formula  system  method  remark  result
amorphous ZrF₄  reaction Zr(py)* + pyridine(g) → Zr(py)2* (py = pyridine) at a top Zr atom (originally bonded to 6 F), 1.39 nm² surface cell  RPBE//r²SCAN+rVV10  not checked against measurements; one site of one small amorphous model  reaction energy of the ligand's uptake -0.41 eV
hydroxylated monoclinic HfO2(001), with 7.6 bridging OH per nm²  band of the O-H stretch of OH bonded to two Hf (one mode per cell) at the reacting site before the step O-H* + (O)2HfCl2* → (O)3HfCl* + HCl (earlier: HfCl4 binds at O-H and loses Cl as HCl, then the grafted group loses Cl as HCl to another O-H; one surface proton had also moved), 1.1 nm² cell  rev-vdW-DF2  not checked against measurements  infrared intensity (per cell, field normal to the surface) 6.7 km/mol